Computed values

hybrid DFT (HSE06) gives Cr at an interstitial site in ordered GeSe0.75S0.25 (#2) (atomically ordered alloy) a minimum Cr–S interatomic distance in charge state +2 of 2.34 Å, a minimum Cr–S interatomic distance in charge state +1 of 2.28 Å and a minimum Cr–S interatomic distance in charge state 0 of 2.28 Å.

DD-RSH-CAM predicts that Cr at an interstitial site in zinc-blende CdS (#216) has a minimum Cr–S interatomic distance in charge state +2 of 2.41 Å and a minimum Cr–S interatomic distance in charge state +1 of 2.54 Å.

hybrid DFT (HSE06) predicts that an Cr atom at an interstitial site inside a suspended 2H-MoS2 monolayer (remark: the same atoms are lower as another defect; such sites, shapes and spins missed their lab check) has a d_NN(Cr–S), q = +1 of 2.19 Å, a Bader (QTAIM) charge of the Cr atom, q = +1 of 0.99 e, a d_NN(Cr–S), q = 0 of 2.18 Å, a Bader (QTAIM) charge of the Cr atom, q = 0 of 1.01 e, a d_NN(Cr–Mo), q = -1 of 2.15 Å and a Bader (QTAIM) charge of the Cr atom, q = -1 of 0.98 e.